Task: estimate the hybrid DFT (HSE06) result for a N–Ga defect pair (N_O–Ga_Sn) in rutile tin(IV) oxide in P42/mnm (charge -1, spin 1/2, about C2v symmetry, nucleus: Sn with 6 O at 2.04 to 2.07 Å, 4.76 Å from the atom with the most spin) (remark: the isotropic part lacks core polarization).
Answer: tin-119 hyperfine tensor eigenvalue with the smallest absolute value 27.6 MHz, intermediate-magnitude principal value of the ¹¹⁹Sn hyperfine tensor 27.7 MHz and A(¹¹⁹Sn) principal value (largest in magnitude) 29.8 MHz